Simulation summary

* Mo2CoNi (space group Pmmm): LDA mean density of states in a window of roughly ±0.2 eV centred on EF 0.847 states/eV per atom, average vF 3.484 10⁵ m/s
* hcp Mg (space group P6_3/mmc): RPBE mean density of states in a window of roughly ±0.2 eV centred on EF 0.439 states/eV per atom, average vF 9.159 10⁵ m/s, free-carrier plasma energy averaged over all directions 7.600 eV, unscreened plasma energy in the basal plane 7.402 eV, unscreened plasma frequency along c 7.981 eV, product of resistivity and electron mean free path, averaged over directions 9.684 10⁻¹⁶ Ω m²
* CoNiO4, sheet, -2% uniaxial strain along a shortest lattice vector: PBE mean density of states in a window of roughly ±0.2 eV centred on EF 0.422 states/eV per atom, near-EF spin polarization -95.88 %, maximum atom-resolved spin moment 0.751 μ_B
* gamma-FeSi2: r²SCAN mean density of states in a window of roughly ±0.2 eV centred on EF 0.763 states/eV per atom, average vF 4.017 10⁵ m/s, near-EF spin polarization -63.03 %, maximum atom-resolved spin moment 1.094 μ_B
* TiOCl, 2D form: PBE mean density of states in a window of roughly ±0.2 eV centred on EF 0.501 states/eV per atom
* ordered Ta0.5Nb0.5N (space group Pmma): r²SCAN mean density of states in a window of roughly ±0.2 eV centred on EF 0.163 states/eV per atom
* Sc2AlP3 (space group P-6m2), at 10 GPa: PBEsol mean density of states in a window of roughly ±0.2 eV centred on EF 0.197 states/eV per atom
* TiTaSi2 (space group Immm): LDA mean density of states in a window of roughly ±0.2 eV centred on EF 0.485 states/eV per atom, average vF 5.407 10⁵ m/s
* B2 CoAl (space group Pm-3m), +0.75% uniaxial strain along [001]: PBEsol mean density of states in a window of roughly ±0.2 eV centred on EF 0.411 states/eV per atom, E_strained − E_unstrained 0.483 meV atom⁻¹, uniaxial tensile stress (negative in compression) 1.728 GPa
* HfTa2Nb2C5 (space group Cm), -0.8% biaxial strain in the (001) plane: PBEsol mean density of states in a window of roughly ±0.2 eV centred on EF 0.306 states/eV per atom, E_strained − E_unstrained 3.285 meV atom⁻¹, average in-plane stress (tensile positive) -5.885 GPa
* LiAs (space group P4/mmm): WC mean density of states in a window of roughly ±0.2 eV centred on EF 0.249 states/eV per atom, average vF 13.46 10⁵ m/s
* AuGaSSe, 2D form: PBE+D4 mean density of states in a window of roughly ±0.2 eV centred on EF 0.655 states/eV per atom